| Compound | Space group | Case | Method | Remark | Result |
|---|---|---|---|---|---|
| CsGaSe3 | P21/c | As on Se's site, site 4e at 0.05 0.68 0.86, in the growth that favours it most | r2SCAN+rVV10 with HSE06 band edges | - | E_f(q = +1, E_F = E_VBM) 0.69 eV; E_f(q = 0, E_F = E_VBM) 1.43 eV; E_f(q = -1, E_F = E_VBM) 2.33 eV |
| BaBiBS4 | C2/m | point defect La_{Ba}, in the growth that favours it most | r2SCAN with HSE06 band edges | further charges may be stable | E_f(q = +2, E_F = E_VBM) -2.16 eV; E_f(q = +1, E_F = E_VBM) -1.45 eV |